First-principles data

| Compound | Space group | System | Functional | Remark | Solution energy (without zero-point energy) [eV] | Solution energy (with zero-point energy) [eV] |
|---|---|---|---|---|---|---|
| ScAl | Pm-3m | V_Sc–H complex, 2 Al and 3 Sc around the H atom, energy to form the vacancy counted, H2 gas as the H source, removed Sc placed in a pure Sc reservoir | DFT (r2SCAN) | not checked against measurements | 1.39 | 1.42 |